Within DD-PBE0 on HSE06 geometries, a Ge substitutional on P (Ge<sub>P</sub>) in cubic gallium monophosphide (charge 0, spin 1/2, about C1 symmetry, nucleus: P with 4 Ga at 2.35 to 2.37 Å, 3.83 Å from the atom with the most spin) (remark: sensitive to the k-mesh; the isotropic part lacks core polarization) is found to have an isotropic ³¹P hyperfine coupling a of 12.7 MHz and an axial ³¹P hyperfine coupling b (A∥ = a + 2b) of 11.5 MHz. A P vacancy defect adjacent to a C substitutional on P (Vac<sub>P</sub>–C<sub>P</sub>) in zinc-blende indium monophosphide [#216] (charge +1, spin 1/2, about Cs symmetry, nucleus: P with 4 In at 2.54 to 2.59 Å, 2.54 Å from the atom with the most spin, mean of 2 alike) was studied in DD-PBE0 on HSE06 geometries (remark: this charge is never the stable one; the isotropic part lacks core polarization), where its isotropic ³¹P hyperfine coupling a equals 20.5 MHz and its axial ³¹P hyperfine coupling b (A∥ = a + 2b) equals 8.79 MHz.